DFT results

## orthorhombic Ra<sub>2</sub>HfO<sub>4</sub> [Pbam]
G0W0 from r2SCAN, with spin-orbit coupling where it matters, at 300 K results
hole DOS effective mass (G0W0): 2.41 m0

## orthorhombic SrIn<sub>2</sub>AsP [Pnma]
G0W0 from r2SCAN, with spin-orbit coupling where it matters, at 300 K results
hole DOS effective mass (G0W0): 0.27 m0

## tetragonal Sr<sub>3</sub>PbSeS<sub>3</sub> [P4/mmm]
G0W0 from r2SCAN, with spin-orbit coupling where it matters, at 300 K results
hole DOS effective mass (G0W0): 0.16 m0

## Ra2ZrTiO6 [Fm-3m]
G0W0 from r2SCAN, with spin-orbit coupling where it matters, at 300 K results
hole DOS effective mass (G0W0): 1.72 m0

## tetragonal Ga<sub>2</sub>SiPo [I-42d], start: r²SCAN, carriers: holes
G0W0 from r2SCAN, with spin-orbit coupling where it matters, at 300 K results
hole DOS effective mass (G0W0): 0.25 m0

## monoclinic ZrSnSi<sub>2</sub>Se<sub>6</sub> [Pc]
G0W0 from r2SCAN, with spin-orbit coupling where it matters, at 300 K results
hole DOS effective mass (G0W0): 1.01 m0